DFT results

In2GaSbP2 [C2/m] by r2SCAN+D4+SOC (remark: doubtful: it includes the strain energy of another functional's geometry) => energy of mixing from In2GaSb3 and In2GaP3 in the C2/m structure 15.94 meV/atom